DFT results

compound & space group & case & method & remark & defect formation energy [eV] \\
\hline
magnesium tin mercury selenide (MgSn2HgSe4) & P2/m & neutral Sn vacancy (site 1 of 2), 32-atom host supercell, chemical potentials taken from the elemental phases & PET-OMAD-S (machine-learned potential) & - & 0.95 \\
beryllium arsenide (BeAs2) & P21/c & neutral As self-interstitial, 48-atom simulation cell, As-rich chemical potentials & SCAN+rVV10 & doubtful: it includes the strain energy of another functional's geometry & 2.50 \\
rubidium calcium vanadium chloride (RbCaVCl6) & P312 & neutral Cl self-interstitial, 27-atom host supercell, chemical potentials taken from the elemental phases & TM & doubtful: it includes the strain energy of another functional's geometry & -0.93 \\
ScBi2S4Br & C2/m & neutral S-on-Bi antisite, 48-atom cell, from the pure elements & LDA & doubtful: it includes the strain energy of another functional's geometry & 2.58 \\
MgGa3 & I4/mmm & neutral Mg vacancy, 36-atom cell, Mg-rich & r²SCAN & - & 0.57 \\
yttrium tantalum cobalt boride (YTaCo4B4) & P4/mmm & neutral Y antisite on the Co site, 40-atom host supercell, chemical potentials taken from the elemental phases & r2SCAN+rVV10 & - & 5.38 \\
intermetallic In2CuAu3Sn3 & P3m1 & neutral Au antisite on the In site (4-fold site), 36-atom host supercell, chemical potentials taken from the elemental phases & vdW-DF-cx & doubtful: it includes the strain energy of another functional's geometry & 0.55 \\
FeIr2NiTa2Zn2 & P-4m2 & neutral Ni vacancy, 32-atom host supercell, chemical potentials taken from the elemental phases & r²SCAN & doubtful: it includes the strain energy of another functional's geometry & 1.56 \\
scandium zinc germanide (ScZn2Ge) & P4/mmm & neutral Zn antisite on the Sc site, 32-atom host supercell, chemical potentials taken from the elemental phases & r2SCAN+rVV10 & - & 3.32 \\
intermetallic ScMnAl & Imma & neutral Sc antisite on the Al site, 36-atom host supercell, chemical potentials taken from the elemental phases & r2SCAN+rVV10 & doubtful: it includes the strain energy of another functional's geometry & -3.09 \\
Cd4SeTe3 & Pc & neutral Cd-on-Te antisite (site 3 of 3), 32-atom cell, from the pure elements & HSE & doubtful: it includes the strain energy of another functional's geometry & 3.38 \\
gold nickel selenide (AuNi5Se8) & F-43m & neutral Ni vacancy (4-fold site), 28-atom host supercell, chemical potentials taken from the elemental phases & GGA-PBEsol & - & 0.65 \\
Cs3RbAg2Bi2 & Pm & neutral Bi vacancy (site 2 of 2), 32-atom cell, from the pure elements & GGA-PBEsol & - & 2.34 \\
barium calcium telluride (Ba3CaTe4) & P2/c & neutral interstitial Ar atom, 32-atom host supercell, chemical potentials taken from the elemental phases & HSE & doubtful: it includes the strain energy of another functional's geometry & 2.15 \\
PtNiSb4 & P2/m & neutral Ni vacancy, 24-atom cell, from the pure elements & PET-OMat-S (machine-learned potential) & - & 1.67 \\
intermetallic PtNi4 & I4/m & neutral interstitial H atom, 30-atom simulation cell, Ni-rich chemical potentials & MACE-MPA-0 (machine-learned potential) & - & 0.09 \\
intermetallic VNi2Ga & P63/mmc & neutral interstitial N atom, 32-atom host supercell, chemical potentials taken from the elemental phases & HSE & doubtful: it includes the strain energy of another functional's geometry & -0.63 \\
La4N2Sb & P21/m & neutral Sb vacancy, 28-atom host supercell, chemical potentials taken from the elemental phases & TM & doubtful: it includes the strain energy of another functional's geometry & 3.58 \\
BaFMnP & P4/nmm & neutral interstitial H atom, 32-atom host supercell, chemical potentials taken from the elemental phases & GGA-PBEsol & - & 0.10 \\
barium scandium gold selenide (BaScAuSe3) & P21/m & neutral Ba vacancy, 24-atom host supercell, chemical potentials taken from the elemental phases & vdW-DF & doubtful: it includes the strain energy of another functional's geometry & 5.40 \\
molybdenum nickel silicide (MoNi2Si2) & P4/mbm & neutral Si antisite on the Mo site, 30-atom host supercell, chemical potentials taken from the elemental phases & r2SCAN+rVV10 & - & 2.34 \\
copper silicide (Cu5Si) & Cm & neutral Si antisite on the Cu site (site 3 of 5), 36-atom simulation cell, Cu-rich chemical potentials & SevenNet-l3i5 (machine-learned potential) & - & 0.07 \\
CdI4S8Sb6 & P-1 & neutral Sb vacancy (site 3 of 3), 38-atom host supercell, chemical potentials taken from the elemental phases & optPBE-vdW & doubtful: it includes the strain energy of another functional's geometry & 3.27 \\
Mg4RhNi & P4/mmm & neutral Rh vacancy, 24-atom cell, from the pure elements & GGA-PBEsol & - & 1.41 \\
intermetallic Cu14ZnIn & P4/mmm & neutral interstitial H atom, 32-atom host supercell, chemical potentials taken from the elemental phases & r²SCAN & - & 0.35 \\
As2HfS2Zr & C2 & neutral Zr antisite on the Hf site, 30-atom host supercell, chemical potentials taken from the elemental phases & optB88-vdW & doubtful: it includes the strain energy of another functional's geometry & -0.08 \\
intermetallic MnFe5CoNi & Immm & neutral Ni vacancy, 32-atom host supercell, chemical potentials taken from the elemental phases & r2SCAN+rVV10 & doubtful: it includes the strain energy of another functional's geometry & 2.23 \\
calcium nickel copper silicide (CaNiCuSi2) & I-4m2 & neutral Cu vacancy, 25-atom host supercell, chemical potentials taken from the elemental phases & GGA-PBEsol & - & 1.10 \\
Ge3P4 & P-43m & neutral interstitial Cu atom, 28-atom simulation cell, Ge-rich chemical potentials & SG4 & doubtful: it includes the strain energy of another functional's geometry & -0.87 \\
Al4As3InP2 & I-4m2 & neutral P antisite on the Al site (site 2 of 2), 30-atom host supercell, chemical potentials taken from the elemental phases & HSE & doubtful: it includes the strain energy of another functional's geometry & 3.43 \\
intermetallic CsKIn2Pb2 & P4mm & neutral Cs antisite on the K site, 24-atom host supercell, chemical potentials taken from the elemental phases & PET-OMat-S (machine-learned potential) & - & -0.06 \\
Al2C5Hf2Si2 & R3m & neutral Si antisite on the Al site (3-fold site), 44-atom host supercell, chemical potentials taken from the elemental phases & LDA & doubtful: it includes the strain energy of another functional's geometry & 1.35 \\